rhombohedral MgBi2Te4 (R-3m), sheet, 2-layer slab | LDA | ionization potential: 5.15 eV
orthorhombic Cs2AgNbS4 (010) (Fddd), 14.1 Å slab | r²SCAN | ionization potential: 4.80 eV
rhombohedral BaBiO3 (10-10) (R-3), 7.1 Å slab | HSE06 (remark: doubtful: this k-mesh is coarse for a metal) | ionization potential: 5.71 eV
monoclinic HfSn3S4Se4 (Cm), sheet, 2-layer slab | HSE06+D3 | ionization potential: 6.81 eV
BiSb3SeTe5, sheet | PBEsol (remark: doubtful) | ionization potential: 5.02 eV
trigonal PbVAsO6 (11-20) (P312), 5.0 Å slab | LDA | ionization potential: 8.11 eV
rhombohedral CrS2 (R3m), sheet, 3-layer slab | HSE06+D3 (remark: doubtful) | ionization potential: 6.19 eV
cubic CsKSiH6 (110) (F-43m), 11.4 Å slab | MS-B86bl | ionization potential: 4.30 eV
tetragonal Rb2CrCl4 (100) (I4/mmm), 7.4 Å slab | r²SCAN | ionization potential: 3.72 eV
orthorhombic Ga3N2P (100) (Imm2), 10.2 Å slab | LDA | ionization potential: 5.64 eV
monoclinic AgBi2Se3Cl (010) (P21/m), 8.2 Å slab | MS1 | ionization potential: 5.18 eV
triclinic Y6NiBr10 (001) (P-1), 8.3 Å slab | HSE06 | ionization potential: 4.24 eV
monoclinic YAgSnTe3 (100) (P21/m), 8.5 Å slab | LDA | ionization potential: 4.37 eV
rhombohedral Nb2Mo2O11 (R-3m), sheet, layer count 1 | rVV10 | ionization potential: 8.76 eV
trigonal Nb3SBr7 (P3m1), sheet, layer count 1 | optB88-vdW (remark: doubtful) | ionization potential: 6.10 eV
Ta2W2S7Se (Cm), sheet, 1 layer | MS1 (remark: doubtful) | ionization potential: 5.83 eV
tetragonal Y5AsSb4 (100) (I4/mmm), 4.3 Å slab | HSE12 | ionization potential: 4.70 eV
HgZn2S2Se (P3m1), (11-20) surface, 9.9 Å film | r²SCAN | ionization potential: 5.98 eV
rhombohedral Sc2S3 (10-10) (R-3c), 3.7 Å slab | EV93 | ionization potential: 6.12 eV
SrZnCl4 (I41/a), (001) surface, 14.3 Å film | PBEsol | ionization potential: 7.56 eV
monoclinic NaTaOCl4 (C2/m), sheet, layer count 1 | r²SCAN+D3(BJ) | ionization potential: 8.25 eV
tetragonal Rb3AuI2 (100) (I4/mmm), 10.2 Å slab | HSE06 | ionization potential: 5.06 eV
CaSn2Te3, (001) film, about 13 Å thick ({110} on the underlying cubic axes), with S for the outermost Te | LDA | ionization potential: 5.24 eV
monoclinic K2Se5 (110) (C2/m), 12.3 Å slab | HSE12s | ionization potential: 3.96 eV